Compound; System; Theory; Remark; Reactive adsorption energy from the gas (negative if exothermic) [eV]
SF4 on the Si(100)-(2×1):Cl surface, one Cl on every dimer atom; coverage 0.85 per nm², reacted: split into SF2 (unbound) and 2 × F (on Si), 2 S-F bonds opened; RPBE-D3//r2SCAN+rVV10; "not checked against measurements; other products may be lower"; -2.04
SiHMe3 adsorbed on dried amorphous SiO2, with strained, exposed Si and 1.4 free OH per nm²; coverage 0.69 per nm², reacted: split into SiC3H9 (on O) and H (on Si), 1 Si-H bond opened; ωB97M-V//r2SCAN+rVV10; "the same calculation in r2SCAN+rVV10 missed its lab check; one small patch, and a learned potential made the glass; the surface is metastable, as it has a lower form; other products may be lower"; -3.14